When solid-phase FeRu2(CO)12 (molecular crystal, space group Aea2, 4 formula units per primitive cell) is calculated with rev-vdW-DF2 (remark: this method missed its lab check on differences between like compounds; this functional's sublimation energies depend on the pseudopotentials), the electronic sublimation energy (no vibrational corrections) is 105.5 kJ mol⁻¹, the sublimation enthalpy at 298 K from the static energy with a −2RT correction is 100.6 kJ mol⁻¹, the ΔE (crystal → unrelaxed gas-phase molecules) is 110.7 kJ mol⁻¹ and the single-molecule energy change on optimisation in vacuo from the solid-state geometry is -5.2 kJ mol⁻¹.